Computed values

We ran hybrid DFT (HSE06) on orthorhombic BrCdCs2 (#63) and found that its formation energy is -0.96 eV/atom.

When monoclinic HRbSn (#11) is calculated with rSCAN (remark: doubtful: it includes the strain energy of another functional's geometry), the formation energy is -0.25 eV/atom.